Calculated properties

crystal, space group, theory, C_abs/V of a small sphere in water (400–700 nm) [μm²/μm³], C_abs/V of a small sphere in water (700–1350 nm) [μm²/μm³]
tetragonal Ni₂PdZn₃, "P4/mmm, no. 123", r2SCAN meta-GGA, 24, 5.3